PBEsol run on BaMgCd (space group P-6m2) finished: orientation-averaged ρλ product = 18.37 10⁻¹⁶ Ω m², bulk resistivity × MFP, basal plane = 15.73 10⁻¹⁶ Ω m², out-of-plane (c-axis) ρλ product = 27.63 10⁻¹⁶ Ω m², Poisson's ratio (Hill) = 0.282, speed of sound (longitudinal, polycrystalline) = 2.748 km/s, transverse wave speed cT in a polycrystalline solid = 1.514 km/s
PBEsol run on Ag1 In1 Mg1 Sn1 (space group P3m1) finished: orientation-averaged ρλ product = 16.02 10⁻¹⁶ Ω m², bulk resistivity × MFP, basal plane = 15.32 10⁻¹⁶ Ω m², out-of-plane (c-axis) ρλ product = 17.63 10⁻¹⁶ Ω m², Poisson's ratio (Hill) = 0.343, speed of sound (longitudinal, polycrystalline) = 3.456 km/s, transverse wave speed cT in a polycrystalline solid = 1.688 km/s
PBEsol run on In2 Rh1 (space group P4/mmm) finished: orientation-averaged ρλ product = 10.95 10⁻¹⁶ Ω m², bulk resistivity × MFP, basal plane = 8.878 10⁻¹⁶ Ω m², out-of-plane (c-axis) ρλ product = 20.58 10⁻¹⁶ Ω m², relative total energy (I4/mcm phase taken as zero) = 22.01 meV atom⁻¹, Poisson's ratio (Hill) = 0.310, speed of sound (longitudinal, polycrystalline) = 4.437 km/s
PBEsol run on Ga1 Sc2 Zn1 (space group P4/mmm) finished: orientation-averaged ρλ product = 14.38 10⁻¹⁶ Ω m², bulk resistivity × MFP, basal plane = 14.22 10⁻¹⁶ Ω m², out-of-plane (c-axis) ρλ product = 14.71 10⁻¹⁶ Ω m², Poisson's ratio (Hill) = 0.264, speed of sound (longitudinal, polycrystalline) = 5.374 km/s, transverse wave speed cT in a polycrystalline solid = 3.045 km/s
PBEsol run on V2GaC (space group R-3m) finished: orientation-averaged ρλ product = 11.95 10⁻¹⁶ Ω m², bulk resistivity × MFP, basal plane = 12.11 10⁻¹⁶ Ω m², out-of-plane (c-axis) ρλ product = 11.64 10⁻¹⁶ Ω m², Poisson's ratio (Hill) = 0.273, speed of sound (longitudinal, polycrystalline) = 6.928 km/s, transverse wave speed cT in a polycrystalline solid = 3.871 km/s
PBEsol run on Cu1 Ir2 W1 (space group I4/mmm) finished: orientation-averaged ρλ product = 10.06 10⁻¹⁶ Ω m², bulk resistivity × MFP, basal plane = 12.41 10⁻¹⁶ Ω m², out-of-plane (c-axis) ρλ product = 7.305 10⁻¹⁶ Ω m², Poisson's ratio (Hill) = 0.318, speed of sound (longitudinal, polycrystalline) = 5.165 km/s, transverse wave speed cT in a polycrystalline solid = 2.671 km/s
PBEsol run on HfNbC (space group R3m) finished: orientation-averaged ρλ product = 10.71 10⁻¹⁶ Ω m², bulk resistivity × MFP, basal plane = 12.25 10⁻¹⁶ Ω m², out-of-plane (c-axis) ρλ product = 8.564 10⁻¹⁶ Ω m², Poisson's ratio (Hill) = 0.373, speed of sound (longitudinal, polycrystalline) = 4.869 km/s, transverse wave speed cT in a polycrystalline solid = 2.192 km/s
PBEsol run on Cu1 La2 Sr1 (space group P4mm) finished: orientation-averaged ρλ product = 17.09 10⁻¹⁶ Ω m², bulk resistivity × MFP, basal plane = 15.78 10⁻¹⁶ Ω m², out-of-plane (c-axis) ρλ product = 20.51 10⁻¹⁶ Ω m², Poisson's ratio (Hill) = 0.241, speed of sound (longitudinal, polycrystalline) = 2.973 km/s, transverse wave speed cT in a polycrystalline solid = 1.736 km/s
PBEsol run on Ir1 Ru2 W1 (space group P4/mmm) finished: orientation-averaged ρλ product = 7.498 10⁻¹⁶ Ω m², bulk resistivity × MFP, basal plane = 7.470 10⁻¹⁶ Ω m², out-of-plane (c-axis) ρλ product = 7.555 10⁻¹⁶ Ω m², Poisson's ratio (Hill) = 0.261, speed of sound (longitudinal, polycrystalline) = 6.055 km/s, transverse wave speed cT in a polycrystalline solid = 3.443 km/s
PBEsol run on Ca1 Pt2 Y1 (space group P4/mmm) finished: orientation-averaged ρλ product = 11.53 10⁻¹⁶ Ω m², bulk resistivity × MFP, basal plane = 11.82 10⁻¹⁶ Ω m², out-of-plane (c-axis) ρλ product = 10.98 10⁻¹⁶ Ω m², Poisson's ratio (Hill) = 0.314, speed of sound (longitudinal, polycrystalline) = 3.662 km/s, transverse wave speed cT in a polycrystalline solid = 1.907 km/s
PBEsol run on CaLaSe2 (space group P4/mmm) finished: orientation-averaged ρλ product = 20.31 10⁻¹⁶ Ω m², bulk resistivity × MFP, basal plane = 19.46 10⁻¹⁶ Ω m², out-of-plane (c-axis) ρλ product = 22.24 10⁻¹⁶ Ω m², Poisson's ratio (Hill) = 0.268, speed of sound (longitudinal, polycrystalline) = 4.615 km/s, transverse wave speed cT in a polycrystalline solid = 2.599 km/s
PBEsol run on Zr2BTe (space group R-3m) finished: orientation-averaged ρλ product = 15.92 10⁻¹⁶ Ω m², bulk resistivity × MFP, basal plane = 11.16 10⁻¹⁶ Ω m², out-of-plane (c-axis) ρλ product = 107.8 10⁻¹⁶ Ω m², Poisson's ratio (Hill) = 0.234, speed of sound (longitudinal, polycrystalline) = 5.727 km/s, transverse wave speed cT in a polycrystalline solid = 3.374 km/s